{"formula": "Cd4BeS5", "sg": "R3m", "xc": "vdW-DF2", "theoretical minimum direct band gap [eV]": 1.175}
{"formula": "CdSn₂ZnO₄ (cadmium tin zinc oxide)", "sg": "Imm2", "case": "on the lattice of MgSn2ZnO4", "xc": "GW (G0W0 from HSE06)", "theoretical minimum direct band gap [eV]": 2.117}
{"formula": "Y2CdS4", "sg": "Fd-3m", "case": "on the lattice of Sc2CdS4", "xc": "PBEsol", "theoretical minimum direct band gap [eV]": 0.768}
{"formula": "Rb₂HgSe₂ (rubidium mercury selenide)", "sg": "C2/m", "xc": "r2SCAN0", "theoretical minimum direct band gap [eV]": 3.250}
{"formula": "Cd7BeS6Se2", "sg": "P3m1", "case": "+1% biaxial strain in the (11-20) plane", "xc": "r²SCAN", "theoretical minimum direct band gap [eV]": 1.030}
{"formula": "Cd₄Zn₆TeS₃Se₆", "sg": "Pm", "xc": "r²SCAN", "theoretical minimum direct band gap [eV]": 1.315}
{"formula": "anticotunnite Li₂S", "xc": "PBEsol+D3(BJ)", "theoretical minimum direct band gap [eV]": 3.843}
{"formula": "La₃LuSc₂O₉ (lanthanum lutetium scandium oxide)", "sg": "P3m1", "case": "-3% biaxial strain in the (0001) plane, other dimensions held", "xc": "HSE06", "theoretical minimum direct band gap [eV]": 4.508, "directionally averaged hole effective mass (harmonic mean) [m0]": 8.975, "E_strain [meV per atom]": 31.88, "mean biaxial stress (tension positive) [GPa]": -12.75}
{"formula": "ZrPtS₄ (zirconium platinum sulfide)", "sg": "P2/m", "case": "-1% uniaxial strain along [001]", "xc": "rSCAN", "theoretical minimum direct band gap [eV]": 1.110}
{"formula": "SnGe4SiN8", "sg": "Pm", "case": "+1.8% shear strain between [100] and [010]", "xc": "HSE06@PBE", "theoretical minimum direct band gap [eV]": 3.352}
{"formula": "Pb₄GeS₄Se", "sg": "R3m", "xc": "PBEsol", "remark": "doubtful: the gap is so narrow that the bands may be crossed or inverted", "theoretical minimum direct band gap [eV]": 0.094}
{"formula": "RuO4", "sg": "C2/c", "case": "at 1 GPa", "xc": "GW (G0W0 from r2SCAN)", "theoretical minimum direct band gap [eV]": 5.357}
{"formula": "C3H6N10O3", "sg": "P1", "case": "at 6 GPa", "xc": "HSE06+D3(BJ)", "theoretical minimum direct band gap [eV]": 2.518, "directionally averaged hole effective mass (harmonic mean) [m0]": 1.586}
{"formula": "Hf4Fe4Co2Rh2AlIn3", "sg": "Fmm2", "xc": "HSE06", "remark": "doubtful", "theoretical minimum direct band gap [eV]": 0.627}
{"formula": "As₄Te₃S₃", "sg": "Cm", "case": "+2.4% biaxial strain in the (001) plane", "xc": "rev-vdW-DF2", "theoretical minimum direct band gap [eV]": 0.655}
{"formula": "PbCd₂ZnSe₄ (lead cadmium zinc selenide)", "sg": "Pm", "xc": "optB88-vdW", "theoretical minimum direct band gap [eV]": 1.142}